* B4 zinc(II) oxide, aluminum replacing zinc neighboring copper replacing zinc (Al_Zn–Cu_Zn), charge +1, Cs symmetry, local vibrational mode: the 7th highest of 7, in a phonon gap: r2SCAN polar angle θ of the displacement relative to c (defect Al) 54 deg